r²SCAN + transition-state theory run on oxygen vacancy point defect in non-crystalline InGaZnO4, sample #7, 168 atoms (remark: a learned potential made the glass; not checked against measurements; corrected for the glass's own relaxation) finished: log10 of the defect's diffusivity in cm²/s (charge +2, at 100 °C) = -18.4, log10 of the defect's diffusivity in cm²/s (charge +2, at 200 °C) = -14.7, log10 of the defect's diffusivity in cm²/s (charge +2, at 300 °C) = -12.2, log10 of the defect's diffusivity in cm²/s (charge +2, at 400 °C) = -10.6